DFT results

vdW-DF2 run on tetragonal spinel Mn2ZnO4 finished: E_form = -1.9 eV/atom; vs measured: formation enthalpy -1337 kJ/mol (hetaerolite, 298.15 K)
r2SCAN-L run on defect chalcopyrite Ga2ZnSe4 finished: theoretical direct gap E_g^dir = 1.77 eV; vs measured: band gap 2.2 eV (defect chalcopyrite, 298 K, approximate)